{"formula": "As1 O8 P1 Sc2", "sg": "Amm2, #38", "xc": "HSE06 hybrid DFT", "remark": "doubtful: it includes the strain energy of another functional's geometry", "energy of mixing from ScPO4 and ScAsO4 in the Cmcm structure [meV/atom]": 7.795}